Calculated properties

B3LYP-D4/C-PCM with no outer waters predicts that aqueous [Ni(C2H4NO2)3]⁻ (octahedral, triplet, ligand bound by 3 amine N and 3 carboxyl O; ligand, in any protonation state: glycinate) has a Ni–O(carboxyl) bond length of 2.102 Å and a Ni–N(amine) distance of 2.113 Å.